Simulation summary

| Compound | Space group | System | Functional | DFT-HSE06 adsorption energy of atomic hydrogen [eV] | DFT-HSE06 adsorption energy of atomic chlorine [eV] | HSE06 adsorption energy difference ΔE_H* − ΔE_Cl* [eV] |
|---|---|---|---|---|---|---|
| Nb3GaC | Cmcm | (130) surface | the study of adsorption in HSE06 (starting from r2SCAN's structures) | -1.48 | -2.62 | 1.14 |